Simulation summary

crystal  system  functional  remark  result
single Ru adatom on Cu(111) with 0.25 ML Zn substituted into the top layer  -  r²SCAN+rVV10  the added element's arrangement is assumed  distance to the nearest Cu atom (at its lowest site) 2.38 Å; height above the clean surface's outermost atom (at its lowest site) 1.70 Å; Bader charge (at its lowest site) 0.01 e; magnitude of its Hirshfeld spin moment (at its lowest site) 2.32 μB
pristine ruthenium (0001) substrate  Br atom (bonded to Ti, and to Ru of the surface; one of 2 alike) of intact adsorbed TiBr4, coverage = 0.99/nm2  PBEsol ΔSCF on r²SCAN+rVV10 geometries  its lab check passed, but had no case like this; partly dissociated, with a bond stretched by over 18%  core-level Br 3d5/2 binding energy (from the Fermi level, calibrated to one measured line) 69.12 eV